Calculated properties

We ran HSE06@PBE on an atomically thin sheet of Pb8S4TeSe3 (remark: doubtful) and found that its E_vac − E_VBM is 4.7 eV.

We ran SCAN+rVV10 on the (100) surface plane of β-GaAgO2 (5.5 Å thick) and found that its E_vac − E_VBM is 5.9 eV.

We ran DFT (PBEsol) on the (100) surface of Ag2SiS3 (Cmc21) (11.4 Å film) and found that its E_vac − E_VBM is 5.7 eV.

When the (110) surface of HfMoO4 (I41/amd) (7.0 Å film) is calculated with r2SCAN meta-GGA, the E_vac − E_VBM is 4.1 eV.

When the (100) surface plane of MnCu2SiS4 (I-42m) (5.3 Å thick) is calculated with r2SCAN meta-GGA, the E_vac − E_VBM is 5.4 eV.

When the (100) surface plane of InLi2SbSe4 (I-4m2) (5.6 Å thick) is calculated with r2SCAN meta-GGA, the E_vac − E_VBM is 5.1 eV.

When an atomically thin sheet of GaCrSe3 (Cmc21) (layer count 2) is calculated with HSE06 hybrid DFT, the E_vac − E_VBM is 6.1 eV.

We ran r2SCAN+D3(BJ) on the (100) surface plane of Rb2AsOF5 (I4mm) (5.9 Å thick) and found that its E_vac − E_VBM is 6.5 eV.

We ran r2SCAN+D4 on the (100) surface plane of AuKO2 (Cmcm) (10.8 Å thick) and found that its E_vac − E_VBM is 4.0 eV.

When the (100) surface plane of CdTl2GeS4 (I-42m) (7.7 Å thick) is calculated with MGGAC, the E_vac − E_VBM is 6.6 eV.

We ran r2SCAN+SOC on the (110) surface plane of CsClF (I4/mmm) (9.0 Å thick) and found that its E_vac − E_VBM is 6.3 eV.

We ran HSE06 hybrid DFT on the (010) surface plane of artroeite (H2PbAlO2F3) (11.6 Å thick) and found that its E_vac − E_VBM is 7.7 eV.

We ran HISS on the (100) surface plane of Zn2Cd3S2Te3 (Imm2) (4.3 Å thick) and found that its E_vac − E_VBM is 5.8 eV.

We ran HSE06 hybrid DFT on the (010) surface plane of InSeO3F (P-1) (12.4 Å thick) and found that its E_vac − E_VBM is 7.9 eV.

When the (11-20) surface of K3Cl2I (P-3m1) (11.4 Å film) is calculated with HLE16, the E_vac − E_VBM is 6.2 eV.

We ran r2SCAN meta-GGA on the (11-20) surface of In3Al2P3Sb2 (R3m) (8.4 Å film) and found that its E_vac − E_VBM is 5.2 eV.

When the (110) surface plane of Bi2MgSr2 (Cmc21) (9.4 Å thick) is calculated with HSE06 hybrid DFT, the E_vac − E_VBM is 3.3 eV.

When a thin (001)-oriented layer of PtNi2F8 (thickness: approx. 8 Å, indexing: ordered cell, substitution: Br for outermost F) is calculated with HISS, the E_vac − E_VBM is 7.6 eV.

We ran DFT (PBEsol) on the (100) surface plane of ordered Ga0.8Al0.2Sb (I-4) (9.7 Å thick) and found that its E_vac − E_VBM is 4.9 eV.

When the (11-20) surface plane of TlO3Cl (R3m) (8.9 Å thick) is calculated with GAM, the E_vac − E_VBM is 6.6 eV.

When the (11-20) surface of RbGeSbBr6 (P312) (7.2 Å film) is calculated with sX-LDA, the E_vac − E_VBM is 6.8 eV.

When the (010) surface of GeSiO4 (Cmmm) (15.3 Å film) is calculated with r2SCAN+D3(BJ)-ATM, the E_vac − E_VBM is 8.0 eV.

We ran DFT (PBEsol) on a (0001) film of LaBr3 (about 11 Å thick, with Cl for the outermost Br) and found that its E_vac − E_VBM is 6.3 eV.

We ran DFT (PBEsol) on the (100) surface plane of ScAsS (P4/nmm) (10.9 Å thick) and found that its E_vac − E_VBM is 5.0 eV.